First-principles data

Formula	System	Method	Remark	Dissociation energy at 0 K [eV]
gas-phase dissociation Fe(CO)3(py)⁺ → Fe(CO)2(py)⁺ + CO	py: pyridine	ωB97M-V//ωB97X-D3(BJ)	not checked against measurements; far from the other functionals; a ground state's spin is unsure	0.91
gas-phase dissociation IrCp(vtms)(CO)⁺ → Ir(vtms)(CO) + Cp⁺	vtms: vinyltrimethylsilane	ωB97M-V//ωB97X-D3(BJ)	not checked against measurements	5.47
gas-phase dissociation Ti(OMe)4(SMe2)⁻ → Ti(OMe)4⁻ + Me2S	-	ωB97M-V//ωB97X-D3(BJ)	not checked against measurements	0.43
gas-phase dissociation YEt2(NH2)⁺ (rearranged) → YEt(NH2) + C2H5⁺	-	ωB97M-V//ωB97X-D3(BJ)	not checked against measurements	3.77
gas-phase dissociation As(NEt2)2(OH)⁻ → As(NEt2)2 + OH⁻	-	ωB97M-V//ωB97X-D3(BJ)	not checked against measurements; the ion is at best metastable	1.33
the gas-phase dissociation GeF(hmds)⁻ → GeF + hmds⁻	hmds: bis(trimethylsilyl)amido	ωB97M-V//ωB97X-D3(BJ)	not checked against measurements	2.08
gas-phase dissociation ScCl2(NEt2)⁺ → ScCl(NEt2) + Cl⁺	-	ωB97M-V//ωB97X-D3(BJ)	not checked against measurements	10.47
gas-phase dissociation MgCp(OSiMe3)⁻ → Mg(OSiMe3)⁻ + Cp	-	ωB97M-V//ωB97X-D3(BJ)	not checked against measurements	2.23
LaCl(NiPr2)⁻ formation by gas-phase elimination of atomic Cl from LaCl2(NiPr2)⁻	-	ωB97M-V//ωB97X-D3(BJ)	not checked against measurements	5.46
gas-phase dissociation Co(CO)2(NO)(thf)⁻ (in loosely held pieces) → Co(CO)2(NO)⁻ + THF	thf: tetrahydrofuran	ωB97M-V//ωB97X-D3(BJ)	not checked against measurements; spin-contaminated	0.33
the gas-phase dissociation SiCl3(iPr-amd)⁺ → SiCl3⁺ + iPr-amd	iPr-amd: N,N'-diisopropylacetamidinato	ωB97M-V//ωB97X-D3(BJ)	not checked against measurements	3.87
the gas-phase dissociation LaH(NEtMe)2⁺ → LaH(NEtMe) + NEtMe⁺ (rearranged)	-	ωB97M-V//ωB97X-D3(BJ)	not checked against measurements	2.04
gas-phase dissociation YCl2(OSiMe3)⁺ → YCl2⁺ + OSiMe3	-	ωB97M-V//ωB97X-D3(BJ)	not checked against measurements	3.22
gas-phase dissociation NbF4(OiPr)⁻ → NbF3(OiPr) + F⁻	-	ωB97M-V//ωB97X-D3(BJ)	not checked against measurements	3.59
gas-phase dissociation Co(C2Me2)(CO)2(NO)⁻ → Co(CO)2(NO)⁻ + MeC≡CMe	C2Me2: 2-butyne	ωB97M-V//ωB97X-D3(BJ)	not checked against measurements; spin-contaminated	0.16
the gas-phase dissociation GaMe(NMe2)⁺ → GaMe + NMe2⁺ (rearranged)	-	ωB97M-V//ωB97X-D3(BJ)	not checked against measurements	1.14